Computed values

In₅P₃Sb₂ (space group R3m) by DFT-r2SCAN → volume 29 Å³ per atom
CdZnSe₂ (space group P3m1) by vdW-DF-cx → bulk modulus 57 GPa